Calculated properties

amorphous indium gallium zinc oxide with an atomic ratio of In:Ga:Zn = 1:3:2, Ga atom (neighbours O at 1.81, 1.84, 1.87 and 1.91 Å; nearest metal Ga at 2.77 Å; 3.61 Å from the defect) at an O vacancy (charge +1; the missing O was bonded to 3 Ga; nearest metals Ga at 1.9 Å, Ga at 1.9 Å, Ga at 2.1 Å, Ga at 3.5 Å and Ga at 3.6 Å) by HSE06 on r2SCAN geometries (remark: not checked against measurements; a learned potential made the glass; this method's Ga and In couplings were 30 to 70% too small in two measured radicals; the isotropic part lacks core polarization; this form is never the stable one in HSE06) → ⁶⁹Ga Fermi-contact hyperfine constant 106 MHz, principal value of A(⁶⁹Ga) with the smallest magnitude 101 MHz, principal value of A(⁶⁹Ga) with the second-largest magnitude 101 MHz, largest-magnitude principal value of the ⁶⁹Ga hyperfine tensor 115 MHz
Ga2O3 in the amorphous phase, Ga atom (neighbours O at 1.78, 1.89 and 1.92 Å; nearest metal Ga at 2.97 Å; 1.65 Å from the defect) with the most spin in its sphere at an O vacancy (charge +1; the missing O was bonded to 4 Ga; nearest metals Ga at 1.7 Å, Ga at 2.1 Å, Ga at 2.2 Å, Ga at 2.3 Å and Ga at 3.3 Å) by DFT (r2SCAN) (remark: not checked against measurements; a learned potential made the glass; this method's Ga and In couplings were 30 to 70% too small in two measured radicals; the isotropic part lacks core polarization; this form is never the stable one in HSE06) → ⁶⁹Ga Fermi-contact hyperfine constant 2731 MHz, principal value of A(⁶⁹Ga) with the smallest magnitude 2654 MHz, principal value of A(⁶⁹Ga) with the second-largest magnitude 2655 MHz, largest-magnitude principal value of the ⁶⁹Ga hyperfine tensor 2883 MHz
amorphous InGaZnO4 of low density (5.53 g/cm³), Ga atom (neighbours O at 1.84, 1.85 and 1.86 Å; nearest metal Zn at 3.15 Å; 1.89 Å from the defect) with the most spin in its sphere at an O vacancy (charge +1; the missing O was bonded to 2 In and 1 Ga; nearest metals Ga at 1.9 Å, In at 1.9 Å, In at 2.5 Å, Zn at 3.2 Å and In at 3.5 Å) by LAK on r2SCAN geometries (remark: not checked against measurements; a learned potential made the glass; the isotropic part lacks core polarization; this form is never the stable one in HSE06) → ⁶⁹Ga Fermi-contact hyperfine constant 1020 MHz, principal value of A(⁶⁹Ga) with the smallest magnitude 966 MHz, principal value of A(⁶⁹Ga) with the second-largest magnitude 971 MHz, largest-magnitude principal value of the ⁶⁹Ga hyperfine tensor 1124 MHz
amorphous Ga-Zn-O with Ga:Zn = 2:1, Ga atom (neighbours O at 1.82, 1.84 and 1.88 Å; nearest metal Ga at 2.80 Å; 1.48 Å from the defect) at an O vacancy (charge +1; the missing O was bonded to 3 Ga; nearest metals Ga at 1.5 Å, Ga at 2.0 Å, Ga at 2.9 Å, Zn at 3.4 Å and Ga at 3.5 Å) by HSE06 on r2SCAN geometries (remark: not checked against measurements; a learned potential made the glass; this method's Ga and In couplings were 30 to 70% too small in two measured radicals; the isotropic part lacks core polarization; this form is never the stable one in HSE06) → ⁶⁹Ga Fermi-contact hyperfine constant 960 MHz, principal value of A(⁶⁹Ga) with the smallest magnitude 899 MHz, principal value of A(⁶⁹Ga) with the second-largest magnitude 904 MHz, largest-magnitude principal value of the ⁶⁹Ga hyperfine tensor 1077 MHz
amorphous In-Ga-O with In:Ga = 1:2, Ga atom (neighbours O at 1.88, 1.90, 1.94 and 2.13 Å; nearest metal In at 3.00 Å; 1.93 Å from the defect) at an O vacancy (charge +1; the missing O was bonded to 1 In and 2 Ga; nearest metals Ga at 1.5 Å, Ga at 1.9 Å, In at 2.4 Å, Ga at 3.5 Å and Ga at 3.5 Å) by DFT (r2SCAN) (remark: not checked against measurements; a learned potential made the glass; this method's Ga and In couplings were 30 to 70% too small in two measured radicals; the isotropic part lacks core polarization; this form is never the stable one in HSE06) → ⁶⁹Ga Fermi-contact hyperfine constant 501 MHz, principal value of A(⁶⁹Ga) with the smallest magnitude 469 MHz, principal value of A(⁶⁹Ga) with the second-largest magnitude 472 MHz, largest-magnitude principal value of the ⁶⁹Ga hyperfine tensor 563 MHz
amorphous In-Ga-O with In:Ga = 1:5, Ga atom (neighbours O at 1.83, 1.85, 1.86 and 1.93 Å; nearest metal In at 3.00 Å; 4.41 Å from the defect) at an O vacancy holding two H (charge +1; as H2; the missing O was bonded to 3 Ga; nearest metals Ga at 2.2 Å, Ga at 2.2 Å, Ga at 2.5 Å, In at 3.5 Å and Ga at 3.7 Å) by DFT (r2SCAN) (remark: not checked against measurements; a learned potential made the glass; it may ionize in a larger cell; this method's Ga and In couplings were 30 to 70% too small in two measured radicals; the isotropic part lacks core polarization; this form is never the stable one in HSE06) → ⁶⁹Ga Fermi-contact hyperfine constant 183 MHz, principal value of A(⁶⁹Ga) with the smallest magnitude 179 MHz, principal value of A(⁶⁹Ga) with the second-largest magnitude 180 MHz, largest-magnitude principal value of the ⁶⁹Ga hyperfine tensor 190 MHz
amorphous Ga-Zn-O with Ga:Zn = 1:1, Ga atom (neighbours O at 1.87, 1.92, 1.99 and 2.21 Å; nearest metal Ga at 2.89 Å; 1.8 Å from the defect) with the most spin in its sphere at an O vacancy (charge +1; the missing O was bonded to 2 Ga and 1 Zn; nearest metals Ga at 1.8 Å, Zn at 2.0 Å, Ga at 2.7 Å, Ga at 3.5 Å and Ga at 3.6 Å) by LAK on r2SCAN geometries (remark: not checked against measurements; a learned potential made the glass; the isotropic part lacks core polarization; this form is never the stable one in HSE06) → ⁶⁹Ga Fermi-contact hyperfine constant 2709 MHz, principal value of A(⁶⁹Ga) with the smallest magnitude 2633 MHz, principal value of A(⁶⁹Ga) with the second-largest magnitude 2635 MHz, largest-magnitude principal value of the ⁶⁹Ga hyperfine tensor 2859 MHz
amorphous Ga-Zn oxide (Ga:Zn = 1:2), Ga atom (neighbours O at 1.85, 1.86 and 1.87 Å; nearest metal Zn at 2.56 Å; 2.63 Å from the defect) with the most spin in its sphere at an O vacancy holding one H (charge 0; as H on metal; the missing O was bonded to 1 Ga and 2 Zn; nearest metals Zn at 1.4 Å, Zn at 2.0 Å, Ga at 2.6 Å, Ga at 3.2 Å and Zn at 3.5 Å) by LAK on r2SCAN geometries (remark: not checked against measurements; a learned potential made the glass; the isotropic part lacks core polarization; this form is never the stable one in HSE06) → ⁶⁹Ga Fermi-contact hyperfine constant 1413 MHz, principal value of A(⁶⁹Ga) with the smallest magnitude 1339 MHz, principal value of A(⁶⁹Ga) with the second-largest magnitude 1346 MHz, largest-magnitude principal value of the ⁶⁹Ga hyperfine tensor 1554 MHz
amorphous Ga-Zn oxide (Ga:Zn = 5:1), Ga atom (neighbours O at 1.77, 1.89 and 1.90 Å; nearest metal Ga at 2.51 Å; 2.41 Å from the defect) at an O vacancy holding one H (charge 0; as H on metal; the missing O was bonded to 3 Ga; nearest metals Ga at 1.7 Å, Ga at 1.8 Å, Ga at 2.4 Å, Ga at 3.4 Å and Ga at 3.7 Å) by HSE06 on r2SCAN geometries (remark: not checked against measurements; a learned potential made the glass; this method's Ga and In couplings were 30 to 70% too small in two measured radicals; the isotropic part lacks core polarization; this form is never the stable one in HSE06) → ⁶⁹Ga Fermi-contact hyperfine constant 597 MHz, principal value of A(⁶⁹Ga) with the smallest magnitude 527 MHz, principal value of A(⁶⁹Ga) with the second-largest magnitude 535 MHz, largest-magnitude principal value of the ⁶⁹Ga hyperfine tensor 727 MHz
amorphous indium gallium zinc oxide with an atomic ratio of In:Ga:Zn = 3:2:1, Ga atom (neighbours O at 1.84, 1.87 and 1.87 Å; nearest metal Ga at 3.17 Å; 1.9 Å from the defect) with the most spin in its sphere at an O vacancy (charge +1; the missing O was bonded to 1 In, 1 Ga and 1 Zn; nearest metals Ga at 1.9 Å, Zn at 2.5 Å, In at 2.6 Å, In at 3.1 Å and Ga at 3.4 Å) by LAK on r2SCAN geometries (remark: not checked against measurements; a learned potential made the glass; it may ionize in a larger cell; the isotropic part lacks core polarization; this form is never the stable one in HSE06) → ⁶⁹Ga Fermi-contact hyperfine constant 2649 MHz, principal value of A(⁶⁹Ga) with the smallest magnitude 2573 MHz, principal value of A(⁶⁹Ga) with the second-largest magnitude 2575 MHz, largest-magnitude principal value of the ⁶⁹Ga hyperfine tensor 2799 MHz
amorphous indium gallium zinc oxide with an atomic ratio of In:Ga:Zn = 1:2:1, Ga atom (neighbours O at 1.88, 1.92, 1.96, 1.97 and 1.98 Å; nearest metal Ga at 2.87 Å; 4.31 Å from the defect) at an O vacancy (charge +1; the missing O was bonded to 3 In; nearest metals In at 2.0 Å, In at 2.2 Å, In at 2.8 Å, Ga at 3.3 Å and Ga at 3.9 Å) by DFT (r2SCAN) (remark: not checked against measurements; a learned potential made the glass; this method's Ga and In couplings were 30 to 70% too small in two measured radicals; the isotropic part lacks core polarization; this form is never the stable one in HSE06) → ⁶⁹Ga Fermi-contact hyperfine constant 82.7 MHz, principal value of A(⁶⁹Ga) with the smallest magnitude 81.2 MHz, principal value of A(⁶⁹Ga) with the second-largest magnitude 82.0 MHz, largest-magnitude principal value of the ⁶⁹Ga hyperfine tensor 84.8 MHz
amorphous indium gallium zinc oxide with an atomic ratio of In:Ga:Zn = 1:4:1, Ga atom (neighbours O at 1.78, 1.82 and 1.83 Å; nearest metal Ga at 3.18 Å; 2.06 Å from the defect) at an O vacancy (charge +1; the missing O was bonded to 3 Ga; nearest metals Ga at 1.7 Å, Ga at 2.1 Å, Ga at 2.4 Å, Ga at 3.4 Å and In at 3.6 Å) by LAK on r2SCAN geometries (remark: not checked against measurements; a learned potential made the glass; the isotropic part lacks core polarization; this form is never the stable one in HSE06) → ⁶⁹Ga Fermi-contact hyperfine constant 834 MHz, principal value of A(⁶⁹Ga) with the smallest magnitude 791 MHz, principal value of A(⁶⁹Ga) with the second-largest magnitude 792 MHz, largest-magnitude principal value of the ⁶⁹Ga hyperfine tensor 919 MHz
amorphous indium gallium zinc oxide with an atomic ratio of In:Ga:Zn = 1:3:6, Ga atom (neighbours O at 1.86, 1.88, 1.92, 1.95 and 2.07 Å; nearest metal Zn at 2.79 Å; 4.07 Å from the defect) at an O vacancy (charge +1; the missing O was bonded to 2 Ga and 1 Zn; nearest metals Ga at 1.6 Å, Ga at 1.8 Å, Zn at 2.5 Å, Ga at 3.4 Å and Zn at 3.5 Å) by DFT (r2SCAN) (remark: not checked against measurements; a learned potential made the glass; this method's Ga and In couplings were 30 to 70% too small in two measured radicals; the isotropic part lacks core polarization; this form is never the stable one in HSE06) → ⁶⁹Ga Fermi-contact hyperfine constant -18.9 MHz, principal value of A(⁶⁹Ga) with the smallest magnitude -18.5 MHz, principal value of A(⁶⁹Ga) with the second-largest magnitude -19.0 MHz, largest-magnitude principal value of the ⁶⁹Ga hyperfine tensor -19.3 MHz
amorphous indium gallium zinc oxide with an atomic ratio of In:Ga:Zn = 2:3:1, Ga atom (neighbours O at 1.84, 1.87, 1.88 and 1.88 Å; nearest metal Ga at 3.23 Å; 4.31 Å from the defect) at an O vacancy holding one H (charge 0; as H on metal; the missing O was bonded to 2 In and 2 Ga; nearest metals In at 1.7 Å, Zn at 1.8 Å, Ga at 2.2 Å, Ga at 3.2 Å and Ga at 3.6 Å) by LAK on r2SCAN geometries (remark: not checked against measurements; a learned potential made the glass; it may ionize in a larger cell; the isotropic part lacks core polarization; this form is never the stable one in HSE06) → ⁶⁹Ga Fermi-contact hyperfine constant 102 MHz, principal value of A(⁶⁹Ga) with the smallest magnitude 99.0 MHz, principal value of A(⁶⁹Ga) with the second-largest magnitude 99.0 MHz, largest-magnitude principal value of the ⁶⁹Ga hyperfine tensor 109 MHz
amorphous Ga-Zn-O with Ga:Zn = 1:5, Ga atom (neighbours O at 1.85, 1.86 and 1.92 Å; nearest metal Ga at 3.12 Å; 1.73 Å from the defect) with the most spin in its sphere at an O vacancy (charge +1; the missing O was bonded to 1 Ga and 2 Zn; nearest metals Ga at 1.7 Å, Zn at 1.9 Å, Zn at 2.3 Å, Zn at 3.3 Å and Zn at 3.6 Å) by DFT (r2SCAN) (remark: not checked against measurements; a learned potential made the glass; the structure isn't a minimum in HSE06; this method's Ga and In couplings were 30 to 70% too small in two measured radicals; the isotropic part lacks core polarization; this form is never the stable one in HSE06) → ⁶⁹Ga Fermi-contact hyperfine constant 1730 MHz, principal value of A(⁶⁹Ga) with the smallest magnitude 1662 MHz, principal value of A(⁶⁹Ga) with the second-largest magnitude 1663 MHz, largest-magnitude principal value of the ⁶⁹Ga hyperfine tensor 1866 MHz